DFT results

HSE06 predicts that W incorporated on the Zn sublattice in MgZnSe2 (P-4m2, No. 115) (chemically ordered alloy) has a r_min(W–Se), charge state q = +1 of 2.49 Å, an off-center displacement of W (charge state +1) of 0.10 Å, a r_min(W–Se), charge state q = 0 of 2.55 Å, an off-center displacement of W (charge state 0) of 0.02 Å, a r_min(W–Se), charge state q = -1 of 2.53 Å and an off-center displacement of W (charge state -1) of 0.62 Å.